r2SCAN predicts that a SrLaTeSe(11-20) slab (space group R3m) (4.4 Å thick) has a work function Φ of 2.3 eV.
PBEsol gives a lead telluride(11-20) slab (space group P6$_{3}$/mmc) (13.5 Å thick) an ionization potential of 4.4 eV. When PbTe (Fm-3m) is measured, the ionisation energy is 5 eV (photoemission threshold).
PBEsol predicts that Ca$_{2}$Pt$_{4}$NiGe$_{3}$ (space group P-4m2) has a DOS near E$_{F}$ (about ±0.4 eV) of 0.604 states/eV per atom.
PBEsol predicts that a neutral vacant sodium site (site 3 of 3) in Na$_{3}$MoO$_{3}$F$_{3}$ (space group R3) (30-atom supercell, elemental reference states) has an E$_{form}$ of 5.4 eV.
HSE03 gives a sheet of Sn$_{3}$Se$_{2}$S$_{4}$ a CBM depth below vacuum of 5.1 eV.
r2SCAN+SOC gives Y$_{3}$Zr$_{3}$TaN$_{8}$ (space group R-3m) a DOS near E$_{F}$ (about ±0.4 eV) of 0.176 states/eV per atom.
HSE06 gives a zirconium monogermanide(110) slab (space group Pnma) (6.8 Å thick) (remark: doubtful: it includes the strain energy of another functional's geometry) a surface energy σ of 1.6 J/m².
HSE06 gives tin incorporated on the indium sublattice (site 2 of 2) in In$_{2}$GaAl$_{3}$P$_{6}$ (space group Pm) (substitution level 1/4) (remark: doubtful: it includes the strain energy of another functional's geometry) a substitutional energy of 1.6 eV.
rev-vdW-DF2 predicts that ZrPdBi (space group Pmma) has a DOS near E$_{F}$ (about ±0.4 eV) of 0.786 states/eV per atom.
r2SCAN predicts that a Co$_{2}$Pt(001) slab (space group I4$_{1}$/amd) (11.0 Å thick) has a DOS near E$_{F}$ (about ±0.2 eV) of 0.835 states/eV per atom and a maximum site-projected spin moment of 2.127 Bohr magnetons.
r2SCAN+D3(BJ) predicts that lead incorporated on the indium sublattice (site 1 of 2) in In$_{3}$Te$_{4}$ (space group R-3m) (substitution level 1/12) has a lattice constant a of 4.296 angstrom, a c lattice constant of 41.10 angstrom, a ⟨d⟩ from the doped site to its 6 NNs of 3.135 angstrom and a ΔV$_{atom}$/V$_{atom}$ of 1.147 %.
LDA predicts that antimony incorporated on the bismuth sublattice (site 1 of 2) in SiBi$_{4}$Te$_{7}$ (space group P-3m1) (substitution level 1/16) has a substitutional energy of 0.2 eV.
BEEF-vdW predicts that beryllium incorporated on the aluminum sublattice (site 2 of 4) in Al$_{7}$P$_{2}$As$_{5}$ (space group I-4m2) (substitution level 1/14) (remark: doubtful: it includes the strain energy of another functional's geometry) has a substitutional energy of 1.5 eV.
r2SCAN gives CaPb (space group P4/mmm) an average volume per atom of 30 A^3/atom.
PBEsol gives SrCu2Sn (space group R-3m) an average volume per atom of 22 A^3/atom.
HSE06 gives a La$_{2}$PdIn$_{2}$(001) slab (space group C2/m) (11.3 Å thick) (remark: doubtful: it includes the strain energy of another functional's geometry) a surface energy σ of 0.8 J/m².
PBEsol gives the (110) surface of TaW2Mo4 (space group I4mm) (4.5 Å film) a work function Φ of 4.6 eV.
TASK predicts that gold incorporated on the niobium sublattice in gadolinium niobate (space group C2/c) (substitution level 1/4) has a M$_{tot}$ per cell of 28 Bohr magnetons and a maximum site-projected spin moment of 6.748 Bohr magnetons.
PBEsol gives Pb substituting for W in WPt2 (space group Immm) (1 in 9) a DOS near E$_{F}$ (about ±0.4 eV) of 0.517 states/eV per atom.
r2SCAN+SOC gives the (100) surface of TiTaW4 (space group Cmmm) (8.9 Å film) a work function Φ of 4.8 eV.
r2SCAN gives chromium incorporated on the tungsten sublattice in WV$_{2}$O$_{6}$ (space group P4$_{2}$/mnm) (substitution level 1/4) a lattice constant a of 4.600 angstrom, a c lattice constant of 8.773 angstrom, a ⟨d⟩ from the doped site to its 6 NNs of 1.984 angstrom and a ΔV$_{atom}$/V$_{atom}$ of -1.958 %.
r2SCAN+rVV10 gives FeRu4CoAl6 (space group Amm2) (remark: not the ground state; doubtful: it includes the strain energy of another functional's geometry) a formation energy per atom of -0.6 eV/atom.
M06-HF gives Fr2NaAsBr6 (space group Fm-3m) a calculated largest energy gap near the Fermi level of 8.004 eV and a calculated HOMO-LUMO gap of 8.004 eV.
PBEsol predicts that ZrTiB (space group Cm) has a DOS near E$_{F}$ (about ±0.4 eV) of 0.820 states/eV per atom, a G$_{H}$ of 76.96 GPa, a modulus of elasticity (Hill average) of 194.9 GPa, a highest Gamma-point phonon wavenumber of the calculated cell of 722.7 cm^-1, an alloy formation enthalpy from the C2/m parent compounds Zr$_{2}$B and Ti$_{2}$B of 52.03 meV/atom and a polycrystalline Poisson's ratio ν (Hill average) of 0.266.